Calculated properties

compound, space group, case, method, work function [eV]
dihafnium silicide(101) surface, I4/mcm, 10.0 Å thin film, revPBE, 3.32
chalcopyrite zinc tin antimonide(110) surface, -, 6.7 Å thin film, PBEsol, 4.71
CoCuAl, -, "slab model of the (100) surface, thickness ~7 Å, Sn replacing the outermost Al atoms", vdW-DF, 4.18
WMoN2(110) surface, I4mm, 8.0 Å thin film, PBE, 3.70